ScCo4Sn4Ge2 (I-42m) by DFT (r2SCAN) → magnitude of the Co spin magnetic moment with spin-orbit coupling 0.31 Bohr magnetons, net μ_spin (SOC) 1.17 μB per formula unit
CuNpSe2 (P21/c) by DFT (r2SCAN) → magnitude of the Np spin magnetic moment with spin-orbit coupling 3.61 Bohr magnetons, net μ_spin (SOC) 3.88 μB per formula unit
CoNiPt2 (No. 123) by DFT (r2SCAN) → magnitude of the Co spin magnetic moment with spin-orbit coupling 2.18 Bohr magnetons, magnitude of the Ni spin magnetic moment with spin-orbit coupling 0.94 Bohr magnetons, magnitude of the Pt spin magnetic moment with spin-orbit coupling 0.38 Bohr magnetons, net μ_spin (SOC) 3.67 μB per formula unit
MnSb4O6Cl2 (No. 19) by r2SCAN+U → magnitude of the Mn spin magnetic moment with spin-orbit coupling 4.20 Bohr magnetons, net μ_spin (SOC) 2.50 μB per formula unit
CsRe(H3PO4)(HPO4)2 (No. 2) by DFT (r2SCAN) → magnitude of the Re spin magnetic moment with spin-orbit coupling 0.65 Bohr magnetons
TiNiPdPt (No. 119) by DFT (r2SCAN) → magnitude of the Ni spin magnetic moment with spin-orbit coupling 0.26 Bohr magnetons, net μ_spin (SOC) 0.20 μB per formula unit
PbOsCl6 (No. 15) by r2SCAN+rVV10 → magnitude of the Os spin magnetic moment with spin-orbit coupling 1.05 Bohr magnetons
Ba2MnUTe6 (No. 87) by r2SCAN+rVV10 → magnitude of the Mn spin magnetic moment with spin-orbit coupling 4.00 Bohr magnetons, magnitude of the U spin magnetic moment with spin-orbit coupling 1.65 Bohr magnetons, net μ_spin (SOC) 5.14 μB per formula unit
AuSb2F12 (No. 2) by r2SCAN+rVV10 → magnitude of the Au spin magnetic moment with spin-orbit coupling 0.59 Bohr magnetons
Np2Cl8F (No. 2) by r2SCAN+rVV10 → magnitude of the Np spin magnetic moment with spin-orbit coupling 2.21 Bohr magnetons, net μ_spin (SOC) 4.71 μB per formula unit
RhPd6Au (No. 123) by DFT (r2SCAN) → magnitude of the Rh spin magnetic moment with spin-orbit coupling 1.35 Bohr magnetons, net μ_spin (SOC) 3.63 μB per formula unit
EuNpO4 (R-3m) by DFT (r2SCAN) → magnitude of the Eu spin magnetic moment with spin-orbit coupling 6.05 Bohr magnetons, magnitude of the Np spin magnetic moment with spin-orbit coupling 1.62 Bohr magnetons, net μ_spin (SOC) 7.88 μB per formula unit
TlSrLaCuO5 (No. 99) by r2SCAN+U → magnitude of the Cu spin magnetic moment with spin-orbit coupling 0.59 Bohr magnetons
Cs2AgCmI6 (No. 225) by r2SCAN+rVV10 → Cm spin moment magnitude (with SOC) 6.64 Bohr magnetons
Li2Ag3PuO6 (No. 12) by DFT (r2SCAN) → magnitude of the Pu spin magnetic moment with spin-orbit coupling 1.12 Bohr magnetons, net μ_spin (SOC) 0.96 μB per formula unit
SrTiIrO6 (No. 149) by DFT (r2SCAN) → magnitude of the Ir spin magnetic moment with spin-orbit coupling 1.07 Bohr magnetons, magnitude of the O spin magnetic moment with spin-orbit coupling 0.16 Bohr magnetons